{"compound": "TiVSn2O8", "space_group": "Immm", "method": "PBEsol+SOC", "remark": "doubtful: it includes the strain energy of another functional's geometry", "alloy formation enthalpy from the Cmmm parent compounds VSnO4 and TiSnO4 [meV atom⁻¹]": 5.898}